Calculated properties

DFT-LDA run on rutile TiO2 with 2 Ti replaced by Al and 1 oxygen vacancy in a supercell of 16 formula units, (110) film with in-plane lattice fixed to RuO2, most favorable arrangement found, space group Cm, No. 8, a ≤ b in the ideal rutile frame (remark: the same calculation in PBEsol on the r2SCAN+rVV10 structure missed its lab check; the rutile cell can't hold a distortion that may lower it; for one orientation of the dopants) finished: electronic dielectric constant along a = 6.41, relative permittivity at optical frequencies for E ∥ b = 6.41, cc component of the high-frequency dielectric tensor ε∞ = 7.18
PBEsol on r²SCAN+rVV10 geometries run on anatase TiO2:Be (1 Be replacing Ti, 1 O vacancy, 12-formula-unit cell), minimum-energy configuration among those tried, stress σ = 0, SG Cm, ideal anatase axes a ≤ b (remark: this method missed its lab check) finished: electronic dielectric constant along a = 6.15, relative permittivity at optical frequencies for E ∥ b = 5.94, cc component of the high-frequency dielectric tensor ε∞ = 5.74
PBEsol on r²SCAN+rVV10 geometries run on perovskite GdScO3, (001) film at -1% biaxial strain, space group P21/m, pseudocubic axes a ≤ b (remark: this method missed its lab check) finished: electronic dielectric constant along a = 4.94, relative permittivity at optical frequencies for E ∥ b = 4.67, cc component of the high-frequency dielectric tensor ε∞ = 4.94
DFT (PBEsol) run on TiO2/SiO2 superlattice (rutile phase, (100) stacking), 2 and 2 cation planes in turn, stress-free, space group Pmn21, the ideal rutile cell's axes (remark: the same calculation in PBEsol on the r2SCAN+rVV10 structure missed its lab check) finished: electronic dielectric constant along a = 5.04, relative permittivity at optical frequencies for E ∥ b = 5.11, cc component of the high-frequency dielectric tensor ε∞ = 6.56
DFT (PBEsol) run on Ca-substituted perovskite BaZrO3 (6 Ca on Ba sites per 8 formula units), 1 SQS cell, unstressed, sp. gr. P42mc, apc ≤ bpc ≤ cpc (remark: the same calculation in PBEsol on the r2SCAN+rVV10 structure missed its lab check) finished: electronic dielectric constant along a = 4.79, relative permittivity at optical frequencies for E ∥ b = 4.74, cc component of the high-frequency dielectric tensor ε∞ = 4.74
DFT-LDA run on anatase TiO2, (101) film at +3% biaxial strain, space group C2/m, the ideal anatase cell's axes (remark: the same calculation in PBEsol on the r2SCAN+rVV10 structure missed its lab check) finished: electronic dielectric constant along a = 7.13, relative permittivity at optical frequencies for E ∥ b = 6.58, cc component of the high-frequency dielectric tensor ε∞ = 6.28
PBEsol on r²SCAN+rVV10 geometries run on perovskite SrHfO3, (001) film at -3% biaxial strain, space group I4/mcm, pseudocubic axes a ≤ b (remark: this method missed its lab check) finished: electronic dielectric constant along a = 4.43, relative permittivity at optical frequencies for E ∥ b = 4.43, cc component of the high-frequency dielectric tensor ε∞ = 4.56
DFT (PBEsol) run on anatase cell of 8 TiO2 units with 1 Be and 1 W occupying Ti positions, lowest-energy configuration found, zero stress, space group P1, axes of the ideal anatase cell with a ≤ b (remark: the same calculation in PBEsol on the r2SCAN+rVV10 structure missed its lab check) finished: electronic dielectric constant along a = 6.15, relative permittivity at optical frequencies for E ∥ b = 6.27, cc component of the high-frequency dielectric tensor ε∞ = 5.79
DFT-LDA run on Ca4Ti3O10 (Ruddlesden-Popper), fully relaxed, space group P21/c, axes of the ideal Ruddlesden-Popper cell with a ≤ b (remark: the same calculation in PBEsol on the r2SCAN+rVV10 structure missed its lab check; the Ruddlesden-Popper cell can't hold tilts that may lower it) finished: electronic dielectric constant along a = 5.72, relative permittivity at optical frequencies for E ∥ b = 5.72, cc component of the high-frequency dielectric tensor ε∞ = 5.52
PBEsol on r²SCAN+rVV10 geometries run on In-doped rutile TiO2 with 1 In replacing Ti and 1 interstitial Li per 8 formula units, space group P1, lowest-energy configuration sampled, fully relaxed at zero pressure, a ≤ b in the parent rutile frame (remark: this method missed its lab check) finished: electronic dielectric constant along a = 6.17, relative permittivity at optical frequencies for E ∥ b = 6.42, cc component of the high-frequency dielectric tensor ε∞ = 7.45
PBEsol on r²SCAN+rVV10 geometries run on rutile TiO2 with 2 Sc for Ti and 1 O vacancy in 8 formula units, lowest arrangement found, (101) film clamped to the lattice of IrO2, space group P1, the ideal rutile cell's axes (remark: this method missed its lab check) finished: electronic dielectric constant along a = 5.98, relative permittivity at optical frequencies for E ∥ b = 5.78, cc component of the high-frequency dielectric tensor ε∞ = 6.48
DFT-LDA run on rutile TiO2 with 2 Ga for Ti and 1 O vacancy in 24 formula units, lowest arrangement found, stress-free, space group Amm2, the ideal rutile cell's axes a ≤ b (remark: the same calculation in PBEsol on the r2SCAN+rVV10 structure missed its lab check) finished: electronic dielectric constant along a = 6.91, relative permittivity at optical frequencies for E ∥ b = 6.91, cc component of the high-frequency dielectric tensor ε∞ = 8.24
DFT (PBEsol) run on Sn-alloyed anatase TiO2 with 4 Sn on the Ti sublattice per 8 formula units, one quasirandom arrangement, vanishing stress tensor, sp. gr. P2221, ideal anatase crystal axes labeled so that a ≤ b (remark: the same calculation in PBEsol on the r2SCAN+rVV10 structure missed its lab check) finished: electronic dielectric constant along a = 5.22, relative permittivity at optical frequencies for E ∥ b = 5.22, cc component of the high-frequency dielectric tensor ε∞ = 5.10
DFT-LDA run on anatase TiO2 with 2 Ba for Ti and 2 O vacancies in 8 formula units, lowest arrangement found, stress-free, space group P-1, the ideal anatase cell's axes a ≤ b (remark: the same calculation in PBEsol on the r2SCAN+rVV10 structure missed its lab check; the anatase cell is probably only metastable) finished: electronic dielectric constant along a = 4.87, relative permittivity at optical frequencies for E ∥ b = 4.46, cc component of the high-frequency dielectric tensor ε∞ = 4.96
DFT-LDA run on rutile TiO2 with 1 Sn for Ti in 8 formula units, (110) film at 0% biaxial strain, space group C2/m, the ideal rutile cell's axes a ≤ b (remark: the same calculation in PBEsol on the r2SCAN+rVV10 structure missed its lab check) finished: electronic dielectric constant along a = 6.88, relative permittivity at optical frequencies for E ∥ b = 6.88, cc component of the high-frequency dielectric tensor ε∞ = 8.11
PBEsol on r²SCAN+rVV10 geometries run on zirconium-alloyed rutile TiO2 containing 2 Zr in place of Ti per 8 formula units, stress-free P1 structure, single quasirandom configuration, undistorted rutile axes chosen so that a ≤ b (remark: this method missed its lab check) finished: electronic dielectric constant along a = 6.49, relative permittivity at optical frequencies for E ∥ b = 6.50, cc component of the high-frequency dielectric tensor ε∞ = 7.65
DFT-LDA run on TiO2/GeO2 superlattice (rutile phase, (110) stacking), 1 and 3 cation planes in turn, stress-free, space group Pmm2, the ideal rutile cell's axes a ≤ b (remark: the same calculation in PBEsol on the r2SCAN+rVV10 structure missed its lab check) finished: electronic dielectric constant along a = 4.90, relative permittivity at optical frequencies for E ∥ b = 4.90, cc component of the high-frequency dielectric tensor ε∞ = 5.62
PBEsol on r²SCAN+rVV10 geometries run on superlattice of alternating (111) layers of rock-salt MgO and BeO, 1 and 1 cation planes in turn, stress-free, space group R32, pseudocubic axes a ≤ b ≤ c (remark: this method missed its lab check; the rock-salt cell is probably only metastable; the structure is a saddle, not a minimum) finished: electronic dielectric constant along a = 3.39, relative permittivity at optical frequencies for E ∥ b = 3.39, cc component of the high-frequency dielectric tensor ε∞ = 3.39
PBEsol on r²SCAN+rVV10 geometries run on a (001) superlattice of rock-salt MgO and CaO, 3 and 1 cation planes in turn, stress-free, space group P4/mmm, pseudocubic axes a ≤ b (remark: this method missed its lab check) finished: electronic dielectric constant along a = 3.51, relative permittivity at optical frequencies for E ∥ b = 3.51, cc component of the high-frequency dielectric tensor ε∞ = 3.39
DFT-LDA run on Al-doped rutile TiO2 with 1 Al replacing Ti and 1 interstitial H per 8 formula units, +2% biaxially strained (110) film, most favorable arrangement found, P1 structure, a ≤ b in the ideal rutile setting (remark: the same calculation in PBEsol on the r2SCAN+rVV10 structure missed its lab check) finished: electronic dielectric constant along a = 6.38, relative permittivity at optical frequencies for E ∥ b = 6.43, cc component of the high-frequency dielectric tensor ε∞ = 7.43
DFT (PBEsol) run on Ba-substituted perovskite SrTiO3 (4 Ba on Sr sites per 8 formula units), one quasi-random cell, (001) film clamped to the lattice of LaNiO3, space group P42mc, pseudocubic axes a ≤ b (remark: the same calculation in PBEsol on the r2SCAN+rVV10 structure missed its lab check; functionals give different forms of the perovskite cell; for one orientation of the dopants) finished: electronic dielectric constant along a = 5.87, relative permittivity at optical frequencies for E ∥ b = 5.87, cc component of the high-frequency dielectric tensor ε∞ = 4.95
PBEsol on r²SCAN+rVV10 geometries run on anatase cell of 8 TiO2 units with 2 Al and 1 Mo occupying Ti positions, minimum-energy configuration among those tried, stress σ = 0, SG Cm, ideal anatase axes a ≤ b (remark: this method missed its lab check) finished: electronic dielectric constant along a = 5.97, relative permittivity at optical frequencies for E ∥ b = 5.97, cc component of the high-frequency dielectric tensor ε∞ = 5.73
DFT (PBEsol) run on a (100) superlattice of rutile TiO2 and ZrO2, 2 and 1 cation planes in turn, stress-free, space group Pnn2, the ideal rutile cell's axes (remark: the same calculation in PBEsol on the r2SCAN+rVV10 structure missed its lab check; the rutile cell can't hold a distortion that may lower it) finished: electronic dielectric constant along a = 6.23, relative permittivity at optical frequencies for E ∥ b = 6.30, cc component of the high-frequency dielectric tensor ε∞ = 6.70
DFT-LDA run on anatase cell of 8 TiO2 units with 1 Ba and 2 Ta occupying Ti positions, lowest-energy configuration found, zero stress, space group P2, axes of the ideal anatase cell with a ≤ b (remark: the same calculation in PBEsol on the r2SCAN+rVV10 structure missed its lab check) finished: electronic dielectric constant along a = 5.63, relative permittivity at optical frequencies for E ∥ b = 5.63, cc component of the high-frequency dielectric tensor ε∞ = 5.10